Calculated properties

crystal & space group & method & result \\
\hline
InTi₂HfN & P4/mmm & r2SCAN meta-GGA & field gradient Vzz (Hf) -28.1 ×10²¹ V/m²; field gradient's asymmetry (Hf) 0.04; quadrupole coupling size (Hf) 2291 MHz; highest NQR line (Hf) 491 MHz; field gradient Vzz (Ti) -7.73 ×10²¹ V/m²; field gradient's asymmetry (Ti) 0.43 \\
Ga₂Zn₃Y₂ & C2/m & r2SCAN meta-GGA & elastic constant (C44) 48.6 GPa; elastic constant (C55) 39.0 GPa; elastic constant (C66) 65.2 GPa; elastic constant (C15) 6.8 GPa; elastic constant (C25) -12.2 GPa; elastic constant (C35) -5.4 GPa \\
YLuBa₃S₆ & R-3c & r2SCAN+rVV10 & energy of formation -2.49 eV per atom \\
NZP-type calcium titanium phosphate & - & r2SCAN meta-GGA & electron mass (along c) 15 m_e \\
Ni₂Te₃O₁₀Se & Pnma & r2SCAN+U & energy of formation -1.17 eV per atom \\
Pr₅B₂C₅ & P4/ncc & r2SCAN meta-GGA & absorption of a small sphere in water (400 to 700 nm) 14 μm²/μm³; absorption of a small sphere in water (700 to 1350 nm) 8.3 μm²/μm³ \\
SiSF2 & Pnna & r2SCAN+rVV10 & field gradient Vzz (F) 11.0 ×10²¹ V/m²; field gradient's asymmetry (F) 0.10 \\
C₈H₁₆BaN₄O₉S₂ & P-1 & r2SCAN+rVV10 shifted to the HSE06 gap & refractive index at long wavelengths 1.79; electronic permittivity 3.21; refractive index at 589 nm 1.84; birefringence at long wavelengths 0.363; birefringence at 589 nm 0.416; Abbe number 20 \\